First-principles data

When ZrWO₅ (I4mm, tetragonal) is calculated with LDA (remark: doubtful: it includes the strain energy of another functional's geometry), the formation energy is -2.8 eV/atom. When Ag₂ZnIn₂S₅ (P3m1, trigonal) is calculated with PBE+D3(BJ), the formation energy is -0.3 eV/atom. When Sr2CaHf2O7 (I4mm) is calculated with PBE, the formation energy is -3.3 eV/atom. When RuCo₂NiSi₈ (C2/m, monoclinic) is calculated with revPBE, the formation energy is -0.3 eV/atom. When ScFeBC (P4mm) is calculated with LDA (remark: doubtful: it includes the strain energy of another functional's geometry), the formation energy is -0.3 eV/atom. We ran r2SCAN+rVV10 on B4N3As (Amm2) and found that its formation energy is -0.3 eV/atom. When cubic LaAlO₃ is calculated with PBEsol, the formation energy is -3.4 eV/atom. Measurements on La2Al2O6 (R-3c) find a formation enthalpy of -3588 kJ/mol (298 K). When double perovskite Ba₂LuSbO₆ is calculated with PBEsol, the formation energy is -2.8 eV/atom. When AlBSb₂ (P3m1, trigonal) is calculated with r2SCAN+rVV10, the formation energy is 0.3 eV/atom. We ran rev-vdW-DF2 on InB₅N₆ (Cm, monoclinic) (remark: doubtful: it includes the strain energy of another functional's geometry) and found that its formation energy is -0.8 eV/atom. We ran LDA on HfPbO4 (Cmmm) and found that its formation energy is -2.5 eV/atom. We ran PBEsol on Li₅PS₄Cl₂ (Amm2, orthorhombic) and found that its formation energy is -1.3 eV/atom.